{"compound": "OH-terminated amorphous InGaZnO4 (6.9 OH nm⁻²)", "system": "surface In atom (bonded to 4 O, and to 2 F of the adsorbate; 1.3 Å below the adsorbate-free surface's top heavy atom) beside intact adsorbed WF6, at a coverage of 0.86/nm²", "method": "PBEsol ΔSCF on r²SCAN+rVV10 geometries", "remark": "its lab check passed, but had no case like this; one small patch, and a learned potential made the glass; the surface is metastable, as it has a lower form; a bond of the surface opens", "core-level In 3d5/2 binding-energy shift (relative to the substrate's own line) [eV]": 0.75}
{"compound": "hydroxylated (111) surface of bixbyite-type In2O3 with a bridging OH coverage of 3.4 nm⁻²", "system": "surface In atom (bonded to 5 O, and to N of the adsorbate; 1.0 Å below the adsorbate-free surface's top heavy atom) beside the adsorbed product of the step O-H* + Hf(NEtMe)4 → O-Hf(NEtMe)3* + HNEtMe, at a coverage of 0.56/nm²", "method": "r²SCAN ΔSCF on r²SCAN+rVV10 geometries", "remark": "its lab check passed, but had no case like this; the product may have lower forms", "core-level In 3d5/2 binding-energy shift (relative to the substrate's own line) [eV]": 0.01, "initial-state part of the In 3d5/2 shift (relative to the substrate's own line) [eV]": 0.00, "final-state (screening) part of the In 3d5/2 shift (relative to the substrate's own line) [eV]": 0.01}
{"compound": "clean RuAl(110)", "system": "In atom (bonded to 3 C, and to Al and 2 Ru of the surface) of intact adsorbed InMe3, at a coverage of 1.00/nm²", "method": "r²SCAN ΔSCF on r²SCAN+rVV10 geometries", "remark": "not checked against measurements; at best metastable, as a reacted form is lower", "core-level In 3d5/2 binding-energy shift (relative to In bonded to 3 C in gaseous InMe3, after adding the adsorbate-free surface's work function) [eV]": -2.15, "initial-state part of the In 3d5/2 shift (relative to In bonded to 3 C in gaseous InMe3, after adding the adsorbate-free surface's work function) [eV]": 0.61, "final-state (screening) part of the In 3d5/2 shift (relative to In bonded to 3 C in gaseous InMe3, after adding the adsorbate-free surface's work function) [eV]": -2.76}
{"compound": "H-terminated Si(100)-(2×1) (one H per dimer atom)", "system": "In atom (in Cl3In; bonded to 3 Cl, and to Si of the surface) of reacted InCl3 (inserted into a surface Si-Si bond), at a coverage of 0.85/nm²", "method": "r²SCAN ΔSCF on r²SCAN+rVV10 geometries", "remark": "not checked against measurements; other products may be lower", "core-level In 3d5/2 binding-energy shift (relative to In bonded to 3 Cl in gaseous InCl3) [eV]": -3.66, "initial-state part of the In 3d5/2 shift (relative to In bonded to 3 Cl in gaseous InCl3) [eV]": -1.63, "final-state (screening) part of the In 3d5/2 shift (relative to In bonded to 3 Cl in gaseous InCl3) [eV]": -2.03}
{"compound": "clean, distorted cubic TaN(100) surface", "system": "In atom (in CH3In; bonded to C, and to Ta of the surface) of reacted InMe3 (split into CH3In (on Ta) and 2 × CH3 (on Ta)), at a coverage of 0.65/nm²", "method": "PBEsol ΔSCF on r²SCAN+rVV10 geometries", "remark": "not checked against measurements; the thin slab distorts; the surface is metastable, as it has a lower form; the slab is probably too thin, so it may be 0.4 eV off; other products may be lower", "core-level In 3d5/2 binding-energy shift (relative to In bonded to 3 C in gaseous InMe3, after adding the adsorbate-free surface's work function) [eV]": -2.01}
{"compound": "clean InP(110)", "system": "surface In atom (bonded to 3 P, and to Cl of the adsorbate; 0.2 Å below the adsorbate-free surface's top heavy atom) beside reacted Cl2 (split into Cl (on In) and Cl (on P)), at a coverage of 0.68/nm²", "method": "HSE06 ΔSCF on r²SCAN+rVV10 geometries", "remark": "its lab check passed, but had no case like this; other products may be lower", "core-level In 3d5/2 binding-energy shift (relative to the substrate's own line) [eV]": 0.01}
{"compound": "bare W(110)", "system": "In atom (in CH3In; bonded to C, and to 4 W of the surface) of reacted InMe3 (split into CH3In (on W) and 2 × CH3 (on W)), coverage 0.88 per nm²", "method": "PBEsol ΔSCF on r²SCAN+rVV10 geometries", "remark": "not checked against measurements; other products may be lower", "core-level In 3d5/2 binding-energy shift (relative to In bonded to 3 C in gaseous InMe3, after adding the adsorbate-free surface's work function) [eV]": -2.05}
{"compound": "TiN(111) covered by 2/3 ML O + 1/3 ML OH, both on the N sites that continue the bulk lattice", "system": "In atom (bonded to 3 C, and to O of the surface) of intact adsorbed InMe3, at a coverage of 1.08/nm²", "method": "r²SCAN ΔSCF on r²SCAN+rVV10 geometries", "remark": "not checked against measurements; an idealized termination; the hole is probably overscreened in this small cell", "core-level In 3d5/2 binding-energy shift (relative to In bonded to 3 C in gaseous InMe3, after adding the adsorbate-free surface's work function) [eV]": -2.61, "final-state (screening) part of the In 3d5/2 shift (relative to In bonded to 3 C in gaseous InMe3, after adding the adsorbate-free surface's work function) [eV]": -1.61}
{"compound": "gaseous indium triiodide (InI3)", "system": "In atom (bonded to 3 I), in the isolated-molecule limit", "method": "r²SCAN ΔSCF on r²SCAN+rVV10 geometries", "remark": "its lab check passed, but lacked some of these elements", "core-level In 3d5/2 binding-energy shift (relative to In bonded to 3 C in gaseous InMe3) [eV]": 1.93, "initial-state part of the In 3d5/2 shift (relative to In bonded to 3 C in gaseous InMe3) [eV]": 2.54, "final-state (screening) part of the In 3d5/2 shift (relative to In bonded to 3 C in gaseous InMe3) [eV]": -0.61}
{"compound": "hydroxyl-terminated wurtzite ZnO(0001) with bridging OH at a surface density of 5.6 nm⁻²", "system": "In atom (in C2H6In; bonded to 2 C, and to 2 O of the surface) of reacted InMe3 (split into C2H6In (on O) and CH3 (on Zn)), at a coverage of 0.92/nm²", "method": "PBEsol ΔSCF on r²SCAN+rVV10 geometries", "remark": "not checked against measurements; the slab has an unscreened polarization field; other products may be lower", "core-level In 3d5/2 binding-energy shift (relative to In bonded to 3 C in gaseous InMe3) [eV]": -2.98}
{"compound": "β-Si3N4(0001) with 6.0 NH2 and 6.0 NH per nm²", "system": "In atom (in CH5InN; bonded to N and C, and to 3 N of the surface) of the adsorbed product of the step N-InMe2* + NH3 → N-InMe(NH2)* + CH4 (earlier: InMe3 binds at N-H and loses Me as CH4), coverage 0.67 per nm²", "method": "HSE06 ΔSCF on r²SCAN+rVV10 geometries", "remark": "not checked against measurements; the product may have lower forms", "core-level In 3d5/2 binding-energy shift (relative to In bonded to 3 C in gaseous InMe3) [eV]": -2.48}
{"compound": "0.25 ML O(fcc)/Ir(111)-(2×2)", "system": "In atom (bonded to 3 C, and to 3 Ir of the surface) of intact adsorbed InMe3, at a coverage of 0.98/nm²", "method": "PBEsol ΔSCF on r²SCAN+rVV10 geometries", "remark": "not checked against measurements; at best metastable, as a reacted form is lower", "core-level In 3d5/2 binding-energy shift (relative to In bonded to 3 C in gaseous InMe3, after adding the adsorbate-free surface's work function) [eV]": -2.18}
{"compound": "gaseous triethylindium (InEt3)", "system": "In atom (bonded to 3 C), in the isolated-molecule limit", "method": "HSE06 ΔSCF on r²SCAN+rVV10 geometries", "remark": "its lab check passed, but lacked some of these elements", "core-level In 3d5/2 binding-energy shift (relative to In bonded to 3 C in gaseous InMe3) [eV]": -0.36}
{"compound": "bare Cu(111) slab", "system": "In atom (in C6H15InN; bonded to 2 C, and to 3 Cu of the surface) of reacted (3-dimethylaminopropyl)dimethylindium (split into C6H15InN (on Cu) and CH3 (on Cu)), at a coverage of 1.14/nm²", "method": "r²SCAN ΔSCF on r²SCAN+rVV10 geometries", "remark": "not checked against measurements; other products may be lower", "core-level In 3d5/2 binding-energy shift (relative to In bonded to 3 C and N in gaseous InMe2(dmp), after adding the adsorbate-free surface's work function) [eV]": -0.61, "initial-state part of the In 3d5/2 shift (relative to In bonded to 3 C and N in gaseous InMe2(dmp), after adding the adsorbate-free surface's work function) [eV]": 2.00, "final-state (screening) part of the In 3d5/2 shift (relative to In bonded to 3 C and N in gaseous InMe2(dmp), after adding the adsorbate-free surface's work function) [eV]": -2.61}
{"compound": "gaseous chlorodimethylindium (InMe2Cl)", "system": "In atom (bonded to 2 C and Cl), in the isolated-molecule limit", "method": "RPBE ΔSCF on r²SCAN+rVV10 geometries", "remark": "its lab check passed, but lacked some of these elements", "core-level In 3d5/2 binding-energy shift (relative to In bonded to 3 C in gaseous InMe3) [eV]": 0.94}
{"compound": "0.25 ML O(hcp)/Ru(0001)-(2×2)", "system": "In atom (bonded to 3 C, and to 3 Ru of the surface) of intact adsorbed InMe3, at a coverage of 0.99/nm²", "method": "PBEsol ΔSCF on r²SCAN+rVV10 geometries", "remark": "not checked against measurements; at best metastable, as a reacted form is lower", "core-level In 3d5/2 binding-energy shift (relative to In bonded to 3 C in gaseous InMe3, after adding the adsorbate-free surface's work function) [eV]": -2.15}
{"compound": "fluorinated monoclinic HfO2(-111) surface (18.3 F/nm²)", "system": "In atom (in C2H6In; bonded to 2 C, and to 2 F of the surface) of reacted InMe3 (split into C2H6In (on F) and CH3 (on Hf)), at a coverage of 0.76/nm²", "method": "PBEsol ΔSCF on r²SCAN+rVV10 geometries", "remark": "not checked against measurements; the surface is metastable, as it has a lower form; other products may be lower", "core-level In 3d5/2 binding-energy shift (relative to In bonded to 3 C in gaseous InMe3) [eV]": 1.48}
{"compound": "clean GaAs(110)", "system": "In atom (in C2H6In; bonded to 2 C, and to As of the surface) of reacted InMe3 (split into C2H6In (on As) and CH3 (on Ga)), at a coverage of 0.74/nm²", "method": "PBEsol ΔSCF on r²SCAN+rVV10 geometries", "remark": "not checked against measurements; other products may be lower", "core-level In 3d5/2 binding-energy shift (relative to In bonded to 3 C in gaseous InMe3) [eV]": -0.91}
{"compound": "clean In0.5Ga0.5As(110)", "system": "surface In atom (bonded to 3 As; 0.7 Å below the surface's top heavy atom; one of 3 alike)", "method": "HSE06 ΔSCF on r²SCAN+rVV10 geometries", "remark": "its lab check passed, but had no case like this; the alloy is an ordered stand-in", "core-level In 3d5/2 binding-energy shift (relative to the substrate's own line) [eV]": 0.37}